compound, symmetry, case, functional, result
rhombohedral dichromium carbide, "R-3m, No. 166", "P_C defect, 25% P", hybrid DFT (HSE06), density of states within about 0.4 eV of the Fermi energy 0.443 states/eV per atom
Ca4Cu, P-1, "neutral Ca vacancy (10-fold site), 30-atom cell", DFT (r2SCAN), density of states within about 0.4 eV of the Fermi energy 0.892 states/eV per atom
hexagonal Zr5Ge3N, "P63/mcm, No. 193", "B_N defect, 1 in 4", DFT (r2SCAN), density of states within about 0.4 eV of the Fermi energy 0.461 states/eV per atom
Nb6PtAg, Pm-3, "Cu substituting for Pt, 1 in 4", HISS, density of states within about 0.4 eV of the Fermi energy 0.817 states/eV per atom
orthorhombic Ba2Pd3Ga4Sn, "C222, No. 21", -, DFT-PBEsol, density of states within about 0.4 eV of the Fermi energy 0.541 states/eV per atom
tetragonal TiCo8, "I4/mmm, No. 139", -, DFT-PBEsol, density of states within about 0.4 eV of the Fermi energy 1.135 states/eV per atom; degree of spin polarisation around EF -53.05 %; maximum local spin moment 1.438 μB
tetragonal Pd12AgSn3, "P4/mmm, No. 123", -, r2SCAN+SOC, density of states within about 0.4 eV of the Fermi energy 0.644 states/eV per atom
trigonal Mo5Cr3N8, "P3m1, No. 156", "S_N defect (site 7 of 8), 12.5% S", hybrid DFT (HSE06), density of states within about 0.4 eV of the Fermi energy 0.400 states/eV per atom
γ′-Ni3Al, Pm-3m, "Li substituting for Al, 1 in 8", optB88-vdW, density of states within about 0.4 eV of the Fermi energy 0.963 states/eV per atom; total spin magnetic moment of the cell 6.594 μB; maximum local spin moment 0.312 μB
triclinic Pt3Pd7, "P-1, No. 2", "Ag_Pd defect (site 1 of 4), 1 in 21", DFT (r2SCAN), density of states within about 0.4 eV of the Fermi energy 1.522 states/eV per atom
tetragonal TaWIr6, "P4/mmm, No. 123", "neutral Ta_Ir defect (site 1 of 2), 32-atom cell", SOGGA, density of states within about 0.4 eV of the Fermi energy 0.471 states/eV per atom
tetragonal Si4CGe3, "P-4m2, No. 115", "neutral V_Si defect (next to 4 Ge), 64-atom cell", hybrid DFT (HSE06), density of states within about 0.4 eV of the Fermi energy 0.037 states/eV per atom